Calculated properties

Crystal & Symmetry & System & Functional & Remark & Result & experiment \\
\hline
CuHfInIr & F$\bar{4}$3m & - & PET-OMat-S (machine-learned potential) & - & polycrystalline longitudinal sound velocity 3.884 km/s; polycrystalline transverse sound velocity 1.583 km/s; elastic-constant Debye temperature T$_{D}$ 207.6 K & - \\
CoNbRu$_{3}$Ti$_{3}$ & Amm2 & - & r²SCAN & - & lattice parameter along the a axis 3.078 Å; b-axis lattice constant 8.708 Å; c-axis length 8.701 Å; mass density 8.524 g/cm3; average nearest-neighbor distance 2.645 Å & - \\
MgN$_{2}$Sn & R$\bar{3}$m & - & DFT-LDA & doubtful: it includes the strain energy of another functional's geometry & formation energy per atom -0.60 eV/atom & - \\
MoSn2S6 & P-31m & - & DFT-LDA & doubtful: it includes the strain energy of another functional's geometry & formation energy per atom -0.53 eV/atom & - \\
CoFe$_{2}$Ni$_{3}$ & Cm & - & GGA-PBEsol & - & total magnetic moment per atom 1.43 Bohr magnetons per atom & - \\
C7H13ClN2O5 & P21/c & +2.4% shear strain between [001] and [010] & PBE0 & - & computed E$_{g}$ (direct) 6.907 eV & - \\
Ag$_{6}$Co$_{3}$Cu$_{6}$Ru & Pm & uniaxial strain ε = +0.5% along [100] & HSE & - & computed bandgap 0.00 eV & - \\
C$_{2}$Hf$_{3}$Sb & P6$_{3}$/mmc & - & AM05 & - & DOS within ~0.4 eV of E$_{F}$ 0.330 states/eV per atom & - \\
C$_{5}$HfNb$_{2}$Si$_{2}$ & R3m & - & PET-OMAD-S (machine-learned potential) & - & formation energy per atom 0.06 eV/atom & - \\
Pb2SnSTeSe & Cmcm & - & HSEsol & - & computed E$_{g}$ (direct) 0.455 eV & - \\
SnSr$_{3}$Te$_{4}$ & Pmm2 & uniaxial strain ε = -1% along [001] & GGA-PBEsol & - & strain energy 0.524 meV/atom; uniaxial stress σ (positive in tension) -0.428 GPa & - \\
BTe & Fmm2 & +2.25% shear strain between [010] and [100] & rev-vdW-DF2 & doubtful & direction-averaged hole mass m$_{h}$ (harmonic mean) 0.285 m_0 & - \\
Cu$_{2}$O & Pn$\bar{3}$m & applied [110]–[001] shear of +2.25% & BLYP & - & computed E$_{g}$ (direct) 0.624 eV & unstrained Cu2O (cuprite, Pn-3m): band gap 2.1 eV \\
CdS$_{5}$Sr$_{4}$ & I4/m & - & r²SCAN & - & formation energy per atom -2.08 eV/atom & - \\
hexagonal WO3 & P6/mmm & +3.38% shear strain between [1-100] and [0001] & HSE & - & m$_{e}$* 0.28 m_0 & unstrained WO3 (P21/c): electron mass 0.9 m_e (298 K, approximate value) \\
permingeatite (Cu$_{3}$SbSe$_{4}$) & - & uniaxial strain ε = -1% along [001] & r²SCAN & - & DOS within ~0.2 eV of E$_{F}$ 0.255 states/eV per atom; strain energy 0.302 meV/atom; uniaxial stress σ (positive in tension) -0.404 GPa & - \\
Co$_{6}$FePd & Cmmm & - & PET-OMat-S (machine-learned potential) & without LO-TO splitting & highest Γ-point phonon frequency 266 cm⁻¹ & - \\
Fe$_{2}$Mn$_{5}$Ni$_{7}$ & P4/mmm & (001) in-plane biaxial strain of +3.6% & SevenNet-l3i5 (machine-learned potential) & - & mean atomic volume 12.3 Å3/atom & - \\
NbSnSe4 & C2/m & on the lattice of NbSnS4 & r2SCAN+D3(BJ) & - & DOS within ~0.2 eV of E$_{F}$ 0.342 states/eV per atom & - \\
Al$_{2}$MoTi$_{3}$ & Cmmm & (100) in-plane biaxial strain of +1.5% & r²SCAN & - & DOS within ~0.4 eV of E$_{F}$ 0.570 states/eV per atom; strain energy 5.697 meV/atom; mean in-plane stress (negative in compression) 4.063 GPa & - \\
CSi & I$\bar{4}$ & - & PBE0 & - & computed bandgap 2.40 eV & CSi (hexagonal, P63mc): band gap 3.26 eV \\
H$_{12}$O$_{9}$TeZn & R3 & - & DFT-LDA & doubtful: it includes the strain energy of another functional's geometry & formation energy per atom -1.34 eV/atom & - \\
Ca$_{2}$CoNPt & P4/mmm & - & HSE & - & DOS within ~0.2 eV of E$_{F}$ 0.191 states/eV per atom; shear modulus (VRH average) 48.23 GPa; E$_{Hill}$ 123.5 GPa; c$_{11}$ 145.0 GPa; c$_{12}$ 36.98 GPa; c$_{13}$ 49.27 GPa & - \\
CdS & P4$_{2}$/mnm & - & r²SCAN & - & formation energy per atom -0.76 eV/atom & CdS (P63mc): formation enthalpy -161.9 kJ/mol (single crystal, 298 K) \\
ordered Sr$_{0.25}$Ca$_{1.75}$Ni & P1 & (100) in-plane biaxial strain of +4.5% & HSE12s & - & DOS within ~0.4 eV of E$_{F}$ 0.611 states/eV per atom & - \\
Ni3Co2 & Cmmm & - & GGA-PBEsol & - & DOS within ~0.2 eV of E$_{F}$ 1.238 states/eV per atom; near-E$_{F}$ spin polarization -73.10 %; largest local magnetic moment (spin contribution) 1.737 Bohr magnetons & - \\
Ag$_{4}$Ca$_{2}$In$_{3}$Mg & P$\bar{4}$m2 & - & GGA-PBEsol & - & computed bandgap 0.00 eV & - \\
AlH$_{6}$KOs & P312 & - & GGA-PBEsol & - & mean atomic volume 11.4 Å3/atom & - \\
ordered HfPtZn$_{0.75}$Cd$_{0.25}$ & P$\bar{1}$ & (010) plane strained biaxially by +2.4%, remaining dimensions unchanged & r²SCAN & - & DOS within ~0.4 eV of E$_{F}$ 0.396 states/eV per atom; strain energy 22.42 meV/atom; mean in-plane stress (negative in compression) 8.229 GPa & - \\
Ag$_{2}$Cu$_{9}$IrNi$_{3}$ & Cm & - & PET-OMat-S (machine-learned potential) & - & lowest zone-center optical phonon frequency (negative if imaginary) 60.68 cm⁻¹ & - \\
Zn2LaAuTe4 & P2/m & - & r²SCAN & - & mean atomic volume 27.9 Å3/atom & - \\
C$_{4}$MoV$_{3}$ & P4/mmm & - & HSEsol & - & mean atomic volume 8.9 Å3/atom & - \\